{"formula": "CuAl2O4", "sg": "I41/amd", "xc": "SOGGA11", "average DOS within approximately ±0.4 eV of the Fermi level [states/eV per atom]": 0.500, "spin polarization near the Fermi level [%]": -71.77, "maximum local spin moment [μ_B]": 0.678}
{"formula": "TaMoN2", "sg": "No. 3", "xc": "GGA-PBEsol", "average DOS within approximately ±0.4 eV of the Fermi level [states/eV per atom]": 0.384, "arithmetic mean of the Voigt and Reuss shear moduli [GPa]": 203.3, "E_Hill [GPa]": 514.8, "Poisson's ratio (Voigt–Reuss–Hill average)": 0.266, "polycrystalline longitudinal sound velocity [km s⁻¹]": 7.191, "transverse elastic wave velocity in the polycrystal [km s⁻¹]": 4.062}